{"compound": "CuBe", "space_group": "Pm-3m", "system": "in tension along [110], other stresses relaxed", "method": "RPBE", "remark": "past the first instability in r2SCAN", "true stress at 22.5% tensile strain [GPa]": 25.4, "true stress at 25% tensile strain [GPa]": 24.3}
{"compound": "BeSe", "space_group": "F-43m", "system": "in tension along [111], other stresses relaxed", "method": "DFT-PBEsol", "true stress at 15% tensile strain [GPa]": 14.0, "true stress at 16.2% tensile strain [GPa]": 13.6, "true stress at 17.5% tensile strain [GPa]": 13.0}
{"compound": "W", "space_group": "Im-3m", "system": "ordered alloy with Rh on 1 of 16 W sites, neutral W15Rh cell of symmetry Pm-3m, in tension along [100], other stresses relaxed", "method": "DFT-r2SCAN", "true stress at 13.9% tensile strain [GPa]": 26.0, "true stress at 15% tensile strain [GPa]": 25.8, "true stress at 16.2% tensile strain [GPa]": 25.0, "true stress at 17.5% tensile strain [GPa]": 23.3}
{"compound": "PdSi", "space_group": "Pnma", "system": "MnP-type structure, axes b < a < c, in tension along [100], other stresses relaxed", "method": "DFT-PBEsol", "true stress at 1% tensile strain [GPa]": 1.60, "true stress at 2.5% tensile strain [GPa]": 3.31, "true stress at 5% tensile strain [GPa]": 5.50, "true stress at 7.5% tensile strain [GPa]": 7.46, "true stress at 10% tensile strain [GPa]": 8.88, "true stress at 12.5% tensile strain [GPa]": 10.5}
{"compound": "titanium nitride", "space_group": "Fm-3m", "system": "ordered S-for-N substitution (1 per 8 N sites), neutral Ti8N7S cell of symmetry Fm-3m, in tension along [100], other stresses relaxed", "method": "RPBE", "true stress at 15% tensile strain [GPa]": 24.4, "true stress at 17.5% tensile strain [GPa]": 24.2, "true stress at 20% tensile strain [GPa]": 23.6}
{"compound": "titanium disilicide", "space_group": "P6222", "system": "C40 structure, uniaxial tension along [10-10], all other stress components relaxed", "method": "RPBE", "true stress at 13.2% tensile strain [GPa]": 20.9, "true stress at 13.6% tensile strain [GPa]": 21.0, "true stress at 14.1% tensile strain [GPa]": 21.0, "true stress at 14.5% tensile strain [GPa]": 20.7, "true stress at 14.8% tensile strain [GPa]": 20.6, "true stress at 15% tensile strain [GPa]": 20.3}
{"compound": "calcium oxide", "space_group": "Fm-3m", "system": "tensile axis ∥ [111], all other σij = 0", "method": "DFT-PBEsol", "remark": "past the first instability in r2SCAN", "true stress at 35% tensile strain [GPa]": 52.3, "true stress at 37.5% tensile strain [GPa]": 53.2, "true stress at 40% tensile strain [GPa]": 53.6, "true stress at 42.5% tensile strain [GPa]": 53.7, "true stress at 45% tensile strain [GPa]": 53.3, "true stress at 47.5% tensile strain [GPa]": 53.0}
{"compound": "hafnium carbide", "space_group": "Fm-3m", "system": "tensile axis ∥ [110], all other σij = 0", "method": "DFT-PBEsol", "remark": "past the first instability in r2SCAN", "true stress at 17.5% tensile strain [GPa]": 51.5, "true stress at 20% tensile strain [GPa]": 54.8, "true stress at 22.5% tensile strain [GPa]": 57.2, "true stress at 25% tensile strain [GPa]": 58.6, "true stress at 27.5% tensile strain [GPa]": 59.3, "true stress at 30% tensile strain [GPa]": 59.3}
{"compound": "ruthenium", "space_group": "Fm-3m", "system": "uniaxial tension along [100] superimposed on a constant hydrostatic pressure of 8 GPa, other stress components relaxed, stress and strain relative to the hydrostatic state", "method": "RPBE", "remark": "past the first instability in r2SCAN", "true stress at 10% tensile strain [GPa]": 30.9, "true stress at 12.5% tensile strain [GPa]": 37.0, "true stress at 15% tensile strain [GPa]": 42.1, "true stress at 17.5% tensile strain [GPa]": 45.8, "true stress at 20% tensile strain [GPa]": 48.2, "true stress at 22.5% tensile strain [GPa]": 49.2}
{"compound": "cadmium telluride", "space_group": "F-43m", "system": "uniaxial strain εzz, z ⊥ (100), εxx = εyy = εxy = 0", "method": "DFT-PBEsol", "true stress at 18% tensile strain [GPa]": 7.41, "true stress at 21% tensile strain [GPa]": 8.25, "true stress at 24% tensile strain [GPa]": 8.98}
{"compound": "indium arsenide", "space_group": "F-43m", "system": "tensile axis ∥ [210], all other σij = 0", "method": "RPBE", "true stress at 1% tensile strain [GPa]": 0.55, "true stress at 2.5% tensile strain [GPa]": 1.38, "true stress at 5% tensile strain [GPa]": 2.70, "true stress at 7.5% tensile strain [GPa]": 3.94, "true stress at 10% tensile strain [GPa]": 5.07, "true stress at 12.5% tensile strain [GPa]": 6.03}
{"compound": "hafnium disilicide", "space_group": "Cmcm", "system": "C49 structure with c < a < b, stretched along [100], all other stresses fully relaxed", "method": "DFT-PBEsol", "remark": "past the first instability in r2SCAN", "true stress at 12.5% tensile strain [GPa]": 18.4, "true stress at 15% tensile strain [GPa]": 20.4, "true stress at 17.5% tensile strain [GPa]": 21.6, "true stress at 20% tensile strain [GPa]": 22.1, "true stress at 20.6% tensile strain [GPa]": 22.0, "true stress at 21.2% tensile strain [GPa]": 21.9}